Calculated properties

| formula | space group | case | theory | remark | average energy to remove all H2 in the random phase approximation [eV per molecule] |
|---|---|---|---|---|---|
| Sr3Ni2H9 | #139 | reaction: emptying_H2 | the RPA on a reaction (on r²SCAN's orbitals, with some energies from r²SCAN) | from its rivals | 1.38 |